Computed values

Y$_{4}$N$_{3}$F$_{3}$ (I2$_{1}$3) by HSE06 -> theoretical least direct gap 3.35 eV, theoretical band gap with spin-orbit coupling 3.22 eV
Mg$_{2}$Ni$_{3}$Cu (R-3m), (01-15) slab, nonmagnetic calculation by r2SCAN -> surface energy 1.7 J/m²
Ti$_{2}$(CN$_{2}$)N$_{2}$ (I4/mmm) by r2SCAN -> volume 15 Å³ per atom
TlCu$_{14}$In$_{7}$Ga$_{6}$O$_{28}$ (P-3), (11-20) slab by r2SCAN -> surface energy 0.8 J/m²
HfCu$_{4}$Ag (F-43m), (100) slab by r2SCAN -> surface energy 1.8 J/m²
Ni$_{2}$SnSb (P-6m2) by r²SCAN+rVV10 -> volume 17 Å³ per atom
CdPa$_{2}$O$_{6}$ (P-31m), nonmagnetic calculation by r2SCAN -> shear modulus 22.2 GPa, Young's modulus 62.2 GPa
GaAl$_{4}$P$_{5}$ (Cmc2$_{1}$) by r2SCAN -> shear modulus 51 GPa, Young's modulus 129 GPa
Na2Sr3(O2)4 (C2/m) by HSE06 -> volume 14 Å³ per atom
BaHfZrOs$_{3}$PdAl$_{2}$ (Pmmn) by PBEsol -> density 10.86 g/cm³, energy above competing phases 60 meV/atom, states at Fermi level 0.33 per eV per atom
Li$_{2}$BaHfS$_{4}$ (I-42m), phosphorus-for-sulfur substitution by the study of a defect (r²SCAN+rVV10, against HSE06's band edges, with one trapped carrier's self-interaction removed) -> defect's formation energy in mid-gap, under the growth that favours it 1.49 eV
LaMg$_{10}$Ag$_{2}$ (Fmmm) by r2SCAN -> net magnetic moment 0.0 μB per atom
Ga$_{2}$SeS (P6$_{3}$mc) by HSE06+D3 -> volume 22 Å³ per atom
BaZn$_{2}$O$_{3}$ (Immm) by r²SCAN (on a learned potential's structures, which DFT didn't relax again where its forces were small, with any size correction from that potential's own relaxations) -> migration barrier for interstitial H in all three directions 0.74 eV
ZnIn2SiP4 (I-42m), (102) surface, slab: large by the study of adsorption in HSE06+D4 (starting from r²SCAN+rVV10's structures) -> adsorption energy of H by HSE06+D4 -0.22 eV
Sc$_{4}$Bi$_{3}$Te (Cmmm), neutral tellurium vacancy, μ_Te at the Te-rich limit by r²SCAN+rVV10 -> formation energy 4.2 eV
Sr$_{3}$PdO$_{4}$ (Pmm2) by r2SCAN -> formation energy -2.4 eV per atom
Ba$_{2}$Pt$_{3}$O$_{8}$ (R-3m) by HSE06 -> theoretical band gap 2.0 eV
Ti2KSi4O12 (C2/m) by r2SCAN -> formation energy -3.0 eV per atom
Lu$_{2}$Mn$_{3}$O$_{7}$ (Pnnm) by r2SCAN -> bulk modulus 162 GPa
Y$_{3}$Ga$_{3}$Mo$_{2}$O$_{12}$ (Ia-3d), neutral gallium vacancy by r2SCAN -> change of the net moment by a vacancy 1 μB
KAg2VO4 (C2/c) by r²SCAN+rVV10 -> electrons' distance to the next band at their edge 0.68 eV, holes' least distance to the next band, among the states near their edge 0.33 eV, hole mass in the lightest direction 1.13 mₑ, hole mass in the heaviest direction 2.92 mₑ, distance from the holes' edge to the other spin's 0.00 eV, holes' distance to the next band at their edge 0.68 eV
NiAuSn$_{8}$ (C222) by r2SCAN -> net magnetic moment 0.0 μB per atom
CuAlMo$_{2}$O$_{8}$ (P-1) by r2SCAN -> net magnetic moment 0.0 μB per atom